Computed values

Q: What does PET-OMAD-S (machine-learned potential) give for a lead dopant on a sodium site in ordered Na$_{0.5}$Li$_{0.5}$Ta$_{0.5}$Nb$_{0.5}$O$_3$ (#146) (1 out of 4)?
A: The substitution energy is 2.59 eV.

Q: What does PBE+D3(BJ) give for a bismuth dopant on a tungsten site (site 3 of 3) in ordered W$_{0.75}$Mo$_{0.25}$S$_{0.25}$Se$_{1.75}$ (#156) (1 out of 9)?
A: The substitution energy is 4.76 eV.

Q: What does PBE+D3(BJ) give for Rh substituting for Pd in PdS2 (Pbca) (1 in 8)?
A: The substitution energy is -0.13 eV.

Q: What does PBE+D3(BJ) give for Sb substituting for V in WVS4 (P-6m2) (1 in 4)?
A: The substitution energy is 4.32 eV.

Task: estimate the r2SCAN+SOC result for Pb substituting for In in Y3InN4 (I4/mmm) (1 in 4) (remark: doubtful: it includes the strain energy of another functional's geometry).
Answer: substitution energy 1.77 eV

Q: What does GGA-PBE give for a hafnium dopant on an indium site (next to 1 As and 3 P) in In$_2$Ga$_4$P$_5$As (#1) (1 out of 4) (remark: doubtful: it includes the strain energy of another functional's geometry)?
A: The substitution energy is 0.10 eV.

Task: estimate the r2SCAN+rVV10 result for an antimony dopant on a tin site in berndtite (tin(IV) sulfide) (#164) (1 out of 9) (remark: doubtful: it includes the strain energy of another functional's geometry).
Answer: substitution energy 1.31 eV

Task: estimate the GGA-PBEsol result for a cadmium dopant on a boron site in BTaO$_4$ (#141) (1 out of 6).
Answer: substitution energy 9.17 eV

Q: What does revPBE give for an iodine dopant on a selenium site in ordered Hg$_{0.5}$Zn$_{0.5}$S$_{0.5}$Se$_{0.5}$ (#25) (1 out of 8) (remark: doubtful: it includes the strain energy of another functional's geometry)?
A: The substitution energy is 0.72 eV.

Q: What does r²SCAN give for a boron dopant on a silicon site (site 1 of 2) in ordered Si$_{0.75}$Ge$_{0.25}$O$_2$ (#5) (1 out of 12)?
A: The substitution energy is 4.54 eV.

Q: What does GGA-PBEsol give for a vanadium dopant on a titanium site in ordered Zr$_{0.5}$Ti$_{0.5}$O$_2$ (#12) (1 out of 6)?
A: The substitution energy is 2.44 eV.

Task: estimate the DFT-LDA result for a hafnium dopant on a lanthanum site in LaB$_4$C$_2$ (#38) (1 out of 4) (remark: doubtful: it includes the strain energy of another functional's geometry).
Answer: substitution energy 2.71 eV

Q: What does vdW-DF-cx give for a germanium dopant on an antimony site in breithauptite (nickel antimonide) (1 out of 16) (remark: doubtful: it includes the strain energy of another functional's geometry)?
A: The substitution energy is 0.09 eV.

Task: estimate the GGA-PBE result for a substitutional Cd impurity at the Al site in a sheet of aluminium chloride (1 in 8).
Answer: substitution energy 3.83 eV

Task: estimate the r2SCAN+rVV10 result for an iron dopant on a cobalt site (site 1 of 2) in RuCo$_4$Si$_{10}$ (#12) (1 out of 8).
Answer: substitution energy 0.90 eV

Task: estimate the PET-OMat-S (machine-learned potential) result for a lead dopant on a bismuth site in Li$_2$MgBi (#123) (1 out of 8).
Answer: substitution energy 0.48 eV